Calculated properties

H2 In3 Ni9 (P-3m1) / DFT-r2SCAN / enthalpy of formation -0.1 eV/atom